Calculations on a two-dimensional crystal of SnCdTe2 (tin cadmium telluride) with rSCAN yield an orientationally averaged effective hole mass (harmonic average) of 0.772 m₀.

Calculations on a sheet of Ge2PBr (-2% biaxial strain in its plane) with PBEsol yield an orientationally averaged effective hole mass (harmonic average) of 0.257 m₀, an energy relative to the unstrained structure of 5.090 meV atom⁻¹ and an average in-plane stress σ_2D (+ tensile, − compressive) of -2.029 N/m.

Calculations on ZrGeO4 in P4/nbm with PBEsol (remark: doubtful) yield an orientationally averaged effective hole mass (harmonic average) of 2.543 m₀.

With PBEsol, we obtain for PbFe2SnO6 (lead iron tin oxide) in R3 (remark: doubtful) an orientationally averaged effective hole mass (harmonic average) of 1.832 m₀.

With PBE, we obtain for ordered Rb0.5Li0.5F in C2/c (remark: doubtful) an orientationally averaged effective hole mass (harmonic average) of 6.353 m₀.

With PBEsol, we obtain for a two-dimensional crystal of ordered WS0.5Se1.5 (+1% in-plane uniaxial strain perpendicular to the shortest lattice vector) an orientationally averaged effective hole mass (harmonic average) of 0.404 m₀.

With LDA, we obtain for Cu2InAlO4 (copper indium aluminum oxide) in C2/m (uniaxially strained by +1.6% along [010], zero transverse strain) (remark: doubtful) an orientationally averaged effective hole mass (harmonic average) of 2.463 m₀.

With PBE, we obtain for B4AlSbAs4 in Cm an orientationally averaged effective hole mass (harmonic average) of 0.242 m₀.

With LDA, we obtain for Ag2In2GeS6 in Cc (+3.38% shear strain between [010] and [001]) an orientationally averaged effective hole mass (harmonic average) of 0.889 m₀.

With PBE, we obtain for YNbO4 (yttrium niobium oxide) in P21/c (under uniaxial strain of -2.4% in the [001] direction) (remark: doubtful: the differences between the cells may be largely numerical noise or rounding) an orientationally averaged effective hole mass (harmonic average) of 5.234 m₀.

With PBEsol, we obtain for a sheet of ZrSn3S8 (-1.2% biaxial strain in its plane) an orientationally averaged effective hole mass (harmonic average) of 0.336 m₀, an energy relative to the unstrained structure of 3.206 meV atom⁻¹ and an average in-plane stress σ_2D (+ tensile, − compressive) of -1.106 N/m.

With PBEsol, we obtain for Ga3P2N in Cmc21 (uniaxially strained by +2.4% along [001], zero transverse strain) an orientationally averaged effective hole mass (harmonic average) of 0.301 m₀, an energy relative to the unstrained structure of 6.753 meV atom⁻¹ and a σ_uniaxial (tensile > 0) of 5.373 GPa.

Calculations on HInO2 in Pmn21 (-3.6% biaxial strain in the (001) plane) with PBEsol (remark: doubtful) yield an orientationally averaged effective hole mass (harmonic average) of 1.471 m₀.

Calculations on GeSi2 in P-3m1 (under uniaxial strain of -2.4% in the [1-100] direction) with GFN1-xTB (tight binding) (remark: doubtful: the gap is so narrow that the bands may be inverted) yield an orientationally averaged effective hole mass (harmonic average) of 0.237 m₀.

With PBE, we obtain for LaGa2BO6 in R32 (remark: doubtful) an orientationally averaged effective hole mass (harmonic average) of 1.775 m₀.

Calculations on ScGa4BN6 in P3m1 with PBEsol yield an orientationally averaged effective hole mass (harmonic average) of 0.709 m₀.

With LDA, we obtain for ordered Sc0.8Ga0.2N in R-3m (same cell size and shape as Sc4InN5) (remark: doubtful: the gap is so narrow that the bands may be inverted) an orientationally averaged effective hole mass (harmonic average) of 0.630 m₀.

Calculations on HfP2S6 in Fdd2 with TPSS yield an orientationally averaged effective hole mass (harmonic average) of 1.635 m₀.

With LDA (VWN), we obtain for PbCdSSe in R3m (at 1 GPa) an orientationally averaged effective hole mass (harmonic average) of 0.410 m₀.

With PBEsol, we obtain for LiInO2 (lithium indium oxide) in I41/amd (biaxial ε_∥ = +2.4%, (001) plane) (remark: doubtful) an orientationally averaged effective hole mass (harmonic average) of 1.364 m₀.

Calculations on ordered GaP0.75As0.25 in Cm (under uniaxial strain of +1.5% in the [010] direction) with PBE yield an orientationally averaged effective hole mass (harmonic average) of 0.171 m₀, an energy relative to the unstrained structure of 1.719 meV atom⁻¹ and a σ_uniaxial (tensile > 0) of 1.801 GPa.

With PBE, we obtain for ordered Hf0.75Ti0.25O2 in P-4m2 (at 12 GPa) (remark: doubtful) an orientationally averaged effective hole mass (harmonic average) of 1.148 m₀.

Calculations on Li2Nb4O11 (lithium niobium oxide) in C2/m with rev-vdW-DF2 (remark: doubtful) yield an orientationally averaged effective hole mass (harmonic average) of 2.284 m₀.

With GLLB-SC, we obtain for ordered Sc0.5Ga0.5N in C2/m (remark: doubtful) an orientationally averaged effective hole mass (harmonic average) of 0.492 m₀.

With LDA, we obtain for ordered SnS0.2Se1.8 in P3m1 (remark: doubtful: the gap is so narrow that the bands may be inverted) an orientationally averaged effective hole mass (harmonic average) of 0.474 m₀.

Calculations on ordered In0.5Al1.5O3 in Cm with r2SCAN yield an orientationally averaged effective hole mass (harmonic average) of 2.974 m₀.

Calculations on ordered InSe0.75S0.25 in P3m1 with LDA yield an orientationally averaged effective hole mass (harmonic average) of 0.118 m₀, a Hill-averaged shear modulus G_H of 15.33 GPa, an E_Hill of 39.35 GPa, a C11 of 73.44 GPa and a C12 of 24.60 GPa.

With PBE, we obtain for rutile GeO2 in P42/mnm (under +4.5% shear between [110] and [001]) an orientationally averaged effective hole mass (harmonic average) of 1.346 m₀, an energy relative to the unstrained structure of 8.009 meV atom⁻¹ and a shearing stress (τ) of 5.845 GPa.

Calculations on ordered Zr0.25Hf0.75O2 in Cmmm (under +5.4% shear between [001] and [100]) with PBE (remark: doubtful) yield an orientationally averaged effective hole mass (harmonic average) of 2.147 m₀.

Calculations on ScInO3 (scandium indium oxide) in C2/m with PBE yield an orientationally averaged effective hole mass (harmonic average) of 2.801 m₀.

With PBE, we obtain for KAl2TaO6 in P4mm (remark: doubtful: the gap is so narrow that the bands may be inverted) an orientationally averaged effective hole mass (harmonic average) of 1.733 m₀.

With LDA, we obtain for SnPtS4 in P-3m1 an orientationally averaged effective hole mass (harmonic average) of 1.371 m₀, a Hill-averaged shear modulus G_H of 34.06 GPa, an E_Hill of 85.70 GPa, a C11 of 181.3 GPa and a C12 of 58.31 GPa.